At the HSE06@PBE level, a 2D form of epsilon-GaSe (4-layer) shows an EA of 3.73 eV. When GaSe (phase not stated) is measured, the electron affinity is 3.35 eV.
According to LDA, the (11-20) surface of GaAlN2 in P3m1 (4.7 Å film) has an EA of 4.20 eV.
At the HSE03 level, the (11-20) surface of trigonal InGaAlP3 in P3m1 (4.0-Å-thick slab) shows an EA of 3.51 eV.
At the GGA-PBEsol level, the (11-20) surface of rhombohedral ordered Sn0.25Si0.25Ge0.5 in R3m (hydrogen-terminated film, 8.2 Å thick) shows an EA of 3.52 eV.
At the HSE06@PBE level, the (100) surface of t-ZrO2 (3.6-Å-thick slab) shows an EA of 1.99 eV. In the lab, ZrO2 (phase not stated) shows an electron affinity of 2.4 eV.
At the GGA-PBE level, the (11-20) surface of trigonal Cr2NCl in P3m1 (4.7-Å-thick slab) (remark: doubtful) shows an EA of 4.47 eV.
At the LDA level, the (11-20) surface of rhombohedral ordered Mg0.5Hg0.5Te in R3m (6.9-Å-thick slab) shows an EA of 4.09 eV.
According to GGA-PBE, the (001) surface of scheelite-type PbMoO4 (12.0-Å-thick slab) has an EA of 4.44 eV.
At the HSE06@PBE level, a 2D form of Ga6Te3Se2S (remark: doubtful) shows an EA of 3.87 eV.
At the GGA-PBEsol level, the (110) surface of cubic CaHF in F-43m (5.8-Å-thick slab) shows an EA of 0.87 eV.
At the GGA-PBEsol level, the (0001) surface of hexagonal Gd2O3 (11.7-Å-thick slab) shows an EA of 2.86 eV. Measurements on Gd2O3 (Ia-3) find an electron affinity of 2.5 eV.
According to LDA, the (001) surface of B1 SrS (11.8-Å-thick slab) has an EA of 2.50 eV.
According to GGA-PBE, the (001) surface of monoclinic CsBSe3 in P21/c (12.2-Å-thick slab) has an EA of 2.94 eV.
According to LDA, the (100) surface of t-HfO2 (9.0-Å-thick slab) has an EA of 2.25 eV. When HfO2 (phase not stated) is measured, the electron affinity is 2.7 eV.
According to GGA-PBEsol, the (010) surface of monoclinic ordered Ge0.5Si0.5O2 in P21/c (8.7-Å-thick slab) has an EA of 5.67 eV.
According to HSE06@PBE, the (010) surface of monoclinic AlGa5As6 in Cm (18.3-Å-thick slab) has an EA of 3.89 eV.